First-principles data

rSCAN predicts that CuAu-ordered InGaSb2 in No. 115 (-4.5% (110) biaxial strain) has a calculated energy band gap of 0.00 eV. Experimentally, unstrained Ga0.5In0.5Sb (alloy, F-43m) has a band gap of 0.34 eV.

HSE06@PBE gives HfZr3S8 in I-42m (at 1 GPa) a calculated energy band gap of 2.03 eV.

GFN1-xTB (tight binding) predicts that AlB5N6 in No. 189 (+4.5% (0001) biaxial strain, out-of-plane dimension fixed) (remark: doubtful: it relaxed to a cell whose proportions differ from the given one's by over 8%) has a calculated energy band gap of 1.84 eV.

r2SCAN+rVV10 gives Mo2SSe3 in No. 187 a calculated energy band gap of 0.44 eV.

HSE06@PBE predicts that an atomically thin sheet of GeSb2SeTe3 (both in-plane lattice constants changed by +0.5%) has a calculated energy band gap of 0.49 eV.

HSE06@PBE gives Ga6AsN5 in P31m (+0.8% biaxial strain in the (0001) plane) a calculated energy band gap of 1.73 eV.

DFT (PBEsol) gives TaRuIrCo in No. 47 (+1.6% [100] uniaxial strain) a calculated energy band gap of 0.00 eV.

HSEsol gives tetragonal perovskite SrHfO3 (-0.75% (001) biaxial strain) a calculated energy band gap of 5.71 eV. Experimentally, unstrained SrHfO3 (cubic perovskite, Pm-3m) has a band gap of 6.1 eV.

HSE06@PBE predicts that CsKCl2 in No. 166 (pressure: 4 GPa) has a calculated energy band gap of 6.68 eV.

DFT (PBE) predicts that FeCoAl2As2 in No. 166 (+2% (11-20) biaxial strain, out-of-plane dimension fixed) has a calculated energy band gap of 0.00 eV.

DFT (PBEsol) gives BaMg2P2 in No. 164 a calculated energy band gap of 1.11 eV.

DFT (r2SCAN) predicts that TiMoVN3 in No. 44 (pressure: 9 GPa) has a calculated energy band gap of 0.00 eV.

RPBE predicts that HfZr3Ti2N6 in Cm (+1% biaxial strain in the (001) plane, other dimensions held) has a calculated energy band gap of 0.00 eV.

PBE+D3(BJ) gives LiBiSe2 in R-3m a calculated energy band gap of 0.98 eV.

hybrid DFT (HSE06) predicts that HfPtSe4 in No. 10 has a calculated energy band gap of 0.52 eV.

r2SCAN+D3(BJ) predicts that CdZn in No. 187 has a calculated energy band gap of 0.00 eV.